DFT results

When Tl2PtCl6 (space group Fm-3m, #225) is calculated with r²SCAN+rVV10, the enthalpy of formation is -1.04 eV atom⁻¹.

We ran DFT (r2SCAN) on Mn5FeCo2As2 (space group P4_2/mmc, #131) and found that its enthalpy of formation is -0.21 eV atom⁻¹.

We ran DFT-PBE on NaYPt (space group F-43m, #216) and found that its enthalpy of formation is -0.53 eV atom⁻¹.

We ran DFT (r2SCAN) on LuHfAs2 (space group P-4m2, #115) and found that its enthalpy of formation is -0.80 eV atom⁻¹.

When CeCo11Os (space group Imm2, #44) is calculated with DFT-PBE, the enthalpy of formation is -0.01 eV atom⁻¹.

When double perovskite Cs2AgGaBr6 (space group Fm-3m) is calculated with r²SCAN+rVV10, the enthalpy of formation is -1.31 eV atom⁻¹.

We ran DFT (r2SCAN) on ZrPtBe2 (space group Cmcm, #63) (without spin polarization) and found that its enthalpy of formation is -0.62 eV atom⁻¹.

When LiGaSe2 (space group I-42d, #122) is calculated with DFT-PBE, the enthalpy of formation is -0.92 eV atom⁻¹.

We ran DFT-PBE on CsLuCl4 (space group P2/c, #13) and found that its enthalpy of formation is -2.23 eV atom⁻¹.

When L21 Ni2CuSb is calculated with DFT (r2SCAN), the enthalpy of formation is -0.05 eV atom⁻¹.

We ran DFT (r2SCAN) on Zr3NiPd2 (space group Cmcm, #63) and found that its enthalpy of formation is -0.60 eV atom⁻¹.

We ran r²SCAN+rVV10 on TlPb4SbO6 (space group Cmm2) and found that its enthalpy of formation is -1.25 eV atom⁻¹.

We ran DFT (r2SCAN) on L10-ordered MnIr and found that its enthalpy of formation is -0.47 eV atom⁻¹.

When MgB2O4 (space group Pbcn, #60) is calculated with PBE0, the enthalpy of formation is -2.60 eV atom⁻¹.

We ran DFT (r2SCAN) on LaFe2AsN (space group Cmcm) and found that its enthalpy of formation is -0.80 eV atom⁻¹.

When MgAl2H8 (space group P-3m1, #164) is calculated with DFT (r2SCAN), the enthalpy of formation is -0.08 eV atom⁻¹. Experimentally, it has a formation enthalpy of -96.6 kJ/mol, or -0.091 eV/atom (single crystal).

When Cr(SO4)F (space group I-4, #82) is calculated with DFT (r2SCAN), the enthalpy of formation is -1.96 eV atom⁻¹.

When SrAlSnH (space group P4/nmm, #129) is calculated with DFT (r2SCAN), the enthalpy of formation is -0.48 eV atom⁻¹.

When ZnBe3ReN5 (space group P2_1, #4) is calculated with r²SCAN+rVV10, the enthalpy of formation is -0.63 eV atom⁻¹.

We ran DFT (r2SCAN) on CuAlBr4 (space group P-42c, #112) and found that its enthalpy of formation is -0.99 eV atom⁻¹.

We ran DFT (r2SCAN) on ScPdGe (space group P-62m) and found that its enthalpy of formation is -0.97 eV atom⁻¹.

We ran r²SCAN+U+rVV10 on MnSiO3 (space group P2_1/c, #14) and found that its enthalpy of formation is -2.69 eV atom⁻¹. As measured, MnSiO3 (P-1) has a formation enthalpy of -315.7 kcal/mol, or -2.738 eV/atom (298 K, crystalline).

We ran DFT-PBE on ZrTi2W2 (space group I4/mmm) and found that its enthalpy of formation is 0.01 eV atom⁻¹.

When Nb3PdB6 (space group Pmmn, #59) is calculated with DFT (r2SCAN), the enthalpy of formation is -0.64 eV atom⁻¹.